Si atom migration along the coincidence-matched Rh(111)/TiN(111) heterointerface with N-terminated TiN, 16:13 lattice match, 13.9° rotation, strains of -0.4% and -0.4% in TiN; DFT (PBEsol) (remark: the same calculation in r2SCAN missed its lab check; an idealized interface); segregation energy from its most stable site in bulk Rh (negative if bound) -0.19 eV
Hf diffusion along the coincidence interface of Rh(111) with Al-terminated α-Al2O3(0001), matched at 3:1 surface cells, rotated by 30°, Al2O3 strained by -2.2% and -2.2%; DFT (PBEsol) (remark: the same calculation in r2SCAN missed its lab check; an idealized interface; the cell's two interfaces act on each other across the thin layer); segregation energy from its most stable site in bulk Rh (negative if bound) -1.14 eV